{"formula": "As1 Cu1 Mn1 S4", "sg": "Imma, no. 74", "xc": "r2SCAN", "mean on site force constant (Cu) [N/m]": 74, "mean on site force constant (Mn) [N/m]": 147, "mean on site force constant (As) [N/m]": 104, "mean on site force constant (S) [N/m]": 110}
{"formula": "Al(OH)₂At·2H₂O", "sg": "C2/c, no. 15", "xc": "r2SCAN+rVV10", "mean on site force constant (Al) [N/m]": 364, "mean on site force constant (O) [N/m]": 530, "mean on site force constant (H) [N/m]": 263, "mean on site force constant (At) [N/m]": 34}